Calculated properties

We ran transition-state theory on optB88-vdW//r²SCAN+rVV10 on methoxo(methyl)bis(methylcyclopentadienyl)hafnium adsorbed on (101) surface of α-cristobalite SiO₂ with an areal chlorine density of 4.9 nm⁻² (10 Pa gas pressure, 1.63 nm² cell) (remark: not checked against measurements) and found that its log10 of the equilibrium fractional coverage of the molecular (non-dissociated) precursor state at 250 °C, ignoring its reactions is -6.8.
We ran transition-state theory on optB88-vdW//r²SCAN+rVV10 on MoCl5 adsorbed on hydroxylated monoclinic HfO₂(-111) slab with a terminal OH density of 2.3 nm⁻² and a bridging OH density of 2.3 nm⁻² (10 Pa gas pressure, 1.31 nm² cell) (remark: not checked against measurements; includes a rearrangement of the surface) and found that its log10 of the equilibrium fractional coverage of the molecular (non-dissociated) precursor state at 250 °C, ignoring its reactions is 0.0.
We ran transition-state theory on rev-vdW-DF2//r²SCAN+rVV10 on bis(cyclopentadienyl)ruthenium adsorbed on a full inhibitor layer of ethanol (bound by EtOH → C2H5O* + ½ H2; 5.7 per nm²) on pristine Ru(0001) (10 Pa gas pressure, 1.57 nm² cell) (remark: not checked against measurements; with estimated vibrations) and found that its log10 of the equilibrium fractional coverage of the molecular (non-dissociated) precursor state at 250 °C, ignoring its reactions is -8.8.
When (cyclopentadienyl)tris(dimethylamido)zirconium adsorbed on a full inhibitor layer of (dimethylamino)trimethylsilane (bound by SiMe3(NMe2) → SiC5H14N* + ½ H2; 2.0 per nm²) on bare W(110) (1.48 nm² cell, gas at 10 Pa) is calculated with transition-state theory on optB88-vdW//r²SCAN+rVV10 (remark: not checked against measurements; with estimated vibrations), the log10 of the equilibrium fractional coverage of the molecular (non-dissociated) precursor state at 250 °C, ignoring its reactions is -6.4.
We ran transition-state theory on rev-vdW-DF2//r²SCAN+rVV10 on dimethylbis(methylcyclopentadienyl)hafnium adsorbed on a full inhibitor layer of aniline (bound by aniline → C6H6N* + ½ H2; 5.4 per nm²), less one molecule per cell, on pristine Cu(111) (10 Pa gas pressure, 1.48 nm² cell) (remark: not checked against measurements; with estimated vibrations) and found that its log10 of the equilibrium fractional coverage of the molecular (non-dissociated) precursor state at 250 °C, ignoring its reactions is -9.5.
When Co(CO)3(NO) adsorbed on a full inhibitor layer of aniline (bound by aniline → C6H6N* + ½ H2; 4.5 per nm²), less one molecule per cell, on TiN (100), bare (10 Pa gas pressure, 1.78 nm² cell) is calculated with transition-state theory on r²SCAN+rVV10 (remark: not checked against measurements; it binds more strongly between the inhibitors; rates may be too high at low temperature; with estimated vibrations), the log10 of the equilibrium fractional coverage of the molecular (non-dissociated) precursor state at 250 °C, ignoring its reactions is -8.5.